According to RPBE//rev-vdW-DF2, the reaction RuCp2* + O* → Ru(Cp)* + cyclo[CH(O)CHCHCHCH]* on Ru(10-15) (remark: this method puts whole depositions too far uphill) has a reaction energy with each species adsorbed separately of -0.73 eV. At the rev-vdW-DF2 level, the reaction SiHN(CH3)2* → SiN(CH3)2* + H* on Mo(321) (remark: not checked against measurements) shows a reaction energy with each species adsorbed separately of -0.60 eV.